Calculated properties

crystal  symmetry  case  functional  result
hafnium manganese germanide HfMnGe  Pnma  (101) face  r2SCAN  surface energy 2.12 J/m²
perovskite BiInO3  Pna2_1  -  r2SCAN  energy of formation -1.54 eV per atom
Sc-Ni-Al compound Sc3Ni3Al  Cmcm  (130) face, non-spin-polarized  r2SCAN  work function 3.85 eV
Ni4GeB  C2/c  -  r2SCAN  volume 10.3 Å³ per atom